Compound  Symmetry  System  Theory  Remark  E_form [eV]
ZrP2O6F2  P-3  neutral F vacancy, 33-atom cell, from the pure elements  SevenNet-l3i5+D3(BJ) (machine-learned potential)  -  5.0
Ga3In5Te2Se6  P3m1  In_Se[0] (site 5 of 6), vs. pure elements, 48 atoms/cell  r²SCAN+D3(BJ)-ATM  doubtful: it includes the strain energy of another functional's geometry  2.5
La2SeF2Cl2  R-3m  V_La[0], vs. pure elements, 28 atoms/cell  HSE06+D3(BJ)  doubtful: it includes the strain energy of another functional's geometry  10.5
Mo13Nb3  Pm-3m  V_Mo[0] (site 4 of 4), Mo-rich case, periodic cell with 32 atoms  DFT-LDA  doubtful: it includes the strain energy of another functional's geometry  3.7
AgIrCa2C  P4/mmm  Xe_i[0], vs. pure elements, 30 atoms/cell  DFT (PBEsol)  -  4.4
ScAsSe  I4/mmm  V_Sc[0], vs. pure elements, 30 atoms/cell  HSE06 hybrid DFT  doubtful: it includes the strain energy of another functional's geometry  6.1
WRu5Si4  P4/mmm  neutral Si-on-Ru antisite (14-fold site), 40-atom cell, from the pure elements  PET-OMAD-S (machine-learned potential)  -  3.2
AlIn6As6Sb  R3m  V_As[0] (site 2 of 6), vs. pure elements, 42 atoms/cell  SevenNet-0 (machine-learned potential)  -  1.5
Zn2Cu7  P-62m  V_Cu[0] (12-fold site), Zn-rich case, periodic cell with 27 atoms  HSE06 hybrid DFT  doubtful: it includes the strain energy of another functional's geometry  0.6
CsKNaP  P-3m1  neutral K vacancy, 32-atom cell, from the pure elements  DFT (PBEsol)  -  1.0
AuNb2Ta3  P4/mmm  He_i[0], vs. pure elements, 24 atoms/cell  SevenNet-0 (machine-learned potential)  doubtful  -0.1
Ag3Cu4  P1  neutral Ag-on-Cu antisite (next to 6 Ag and 5 Cu), 35-atom cell, Cu-rich  MACE-MPA-0 (machine-learned potential)  -  -0.1
MgY2Sn9  P4/mmm  neutral O interstitial, 24-atom cell, from the pure elements  MACE-MPA-0 (machine-learned potential)  -  -2.7
Pd3Au4  Immm  neutral Pd-on-Au antisite (next to 4 Au and 8 Pd), 35-atom cell, Au-rich  r2SCAN meta-GGA  -  0.5
Zn4ZrHf  F-43m  Zn_Zr[0], vs. pure elements, 24 atoms/cell  HSE06 hybrid DFT  doubtful: it includes the strain energy of another functional's geometry  0.1
Ga2TeS  Cm  neutral Ga-on-S antisite (site 3 of 3), 36-atom cell, from the pure elements  r²SCAN+D3(BJ)  -  3.3
MnCeSi  P4/nmm  V_Mn[0], vs. pure elements, 24 atoms/cell  PET-OMat-S (machine-learned potential)  -  1.3
NbVO5  C2  neutral O vacancy (site 1 of 6), 28-atom cell, from the pure elements  r2SCAN meta-GGA  doubtful: it includes the strain energy of another functional's geometry  5.1
MnHf4  I4/m  V_Hf[0], Hf-rich case, periodic cell with 25 atoms  r2SCAN meta-GGA  -  2.7
Zr2HfScN4  P2/m  Hf_Sc[0], vs. pure elements, 32 atoms/cell  PET-OMAD-S (machine-learned potential)  -  0.5
GaAl5P3As3  Pm  neutral As vacancy (site 1 of 3), 24-atom cell, from the pure elements  PET-OMat-S+D3(BJ) (machine-learned potential)  -  3.6
TlSe-type KInS2  I4/mcm  neutral K interstitial, 32-atom cell, from the pure elements  r2SCAN meta-GGA  -  2.3
Zn3Cd2MgS6  Cm  V_Zn[0] (site 1 of 3), vs. pure elements, 36 atoms/cell  DFT (PBEsol)  doubtful  4.3
Al2MgSe4  P-42m  V_Mg[0], vs. pure elements, 28 atoms/cell  DFT (PBEsol)  -  3.7
Lu5Ge3C  P6_3/mcm  Ge_C[0], vs. pure elements, 36 atoms/cell  PET-OMat-S (machine-learned potential)  -  0.3
RhNiKCl6  P312  Rh_i[0], vs. pure elements, 27 atoms/cell  TM  doubtful: it includes the strain energy of another functional's geometry  3.3
Pt3Ti2Zr3  P6_3/mcm  Zr_i[0], vs. pure elements, 32 atoms/cell  HSE06 hybrid DFT  doubtful: it includes the strain energy of another functional's geometry  3.2
Al9MoNb2  C2/m  Nb_Al[0] (site 3 of 5), vs. pure elements, 36 atoms/cell  r2SCAN meta-GGA  -  1.9
Al3In2Sc3N8  P2/m  V_N[0] (site 1 of 3), vs. pure elements, 32 atoms/cell  DFT (PBEsol)  -  4.3
YSc7N8  Fm-3m  neutral N vacancy (next to 5 Sc and 1 Y), 32-atom cell, from the pure elements  DFT (PBEsol)  doubtful  3.3
AlGa3N3P  P3m1  V_Ga[0] (site 4 of 6), vs. pure elements, 48 atoms/cell  r2SCAN meta-GGA  -  5.8
LaCu7O12  Im-3  neutral O vacancy, 40-atom cell, from the pure elements  SOGGA11  doubtful: it includes the strain energy of another functional's geometry  0.1